{"compound": "HCHO* decomposition to HCO* + H* over Mo(110) in the presence of coadsorbed ethylcyclopentadienyl (EtCp) at 2.3 nm⁻²", "system": "simulation cell of 1.75 nm² in the surface plane", "method": "rev-vdW-DF2", "stretched C-H bond length in the TS geometry (bond breaking) [Å]": 1.58, "magnitude of the TS imaginary frequency with the slab atoms held fixed [cm^-1]": 900, "Q_ads^TS (Bader, net) [e]": -1.24, "ΔE_ZPE‡ for the forward reaction [eV]": -0.13}
{"compound": "*CH3NH → *CH2NH + *H on the Al/Ru-terminated RuAl(110) facet", "method": "rev-vdW-DF2", "stretched C-H bond length in the TS geometry (bond breaking) [Å]": 1.54, "magnitude of the TS imaginary frequency with the slab atoms held fixed [cm^-1]": 842, "Q_ads^TS (Bader, net) [e]": -0.78, "ΔE_ZPE‡ for the forward reaction [eV]": -0.16}
{"compound": "Rh(100): cyclo[CCH(O)CH2CH2CCHCHCH2]* → cyclo[CCH(O)CH2CH2CCHCHCH]* + H*", "method": "rev-vdW-DF2", "stretched C-H bond length in the TS geometry (bond breaking) [Å]": 1.67, "magnitude of the TS imaginary frequency with the slab atoms held fixed [cm^-1]": 864, "Q_ads^TS (Bader, net) [e]": -0.79, "ΔE_ZPE‡ for the forward reaction [eV]": -0.15}
{"compound": "reaction Ir(EtCp)(chd)* → Ir(cyclo[CH2CHCHCHCHCH])(EtCp)* + H* on Ir(111) precovered with 5.0 O per nm²", "system": "1.61 nm² cell, chd: 1,3-cyclohexadiene", "method": "rev-vdW-DF2", "stretched C-H bond length in the TS geometry (bond breaking) [Å]": 1.56, "magnitude of the TS imaginary frequency with the slab atoms held fixed [cm^-1]": 419, "Q_ads^TS (Bader, net) [e]": 0.63, "ΔE_ZPE‡ for the forward reaction [eV]": -0.13}